| Crystal | System | Functional | Remark | Result |
|---|---|---|---|---|
| clean Cu(111) | N atom (in C8H24N4Ta; bonded to 2 C and Ta; one of 4 alike) of the adsorbed product of the step Ta(NMe2)5 → Ta(NMe2)4* + NMe2*, coverage 1.14 per nm² | PBEsol ΔSCF on r2SCAN+rVV10 geometries | its lab check passed, but had no case like this; the product may have lower forms; the hole is probably overscreened in this small cell | core-level N 1s binding energy (from the Fermi level, calibrated to one measured line) 399.09 eV |
| InGaZnO4 (amorphous, bare surface) | N atom (in C4H12HfN2; bonded to 2 C and Hf) of the adsorbed product of the step Hf(NMe2)3* → Hf(NMe2)2* + NMe2* (earlier: Hf(NMe2)4 dissociates at its bond to NMe2), coverage 0.86 per nm² | PBEsol ΔSCF on r2SCAN+rVV10 geometries | its lab check passed, but had no case like this; one small patch, and a learned potential made the glass; the product may have lower forms | core-level N 1s binding energy (from the vacuum level of the adsorbate-free surface, calibrated to one measured line) 403.24 eV |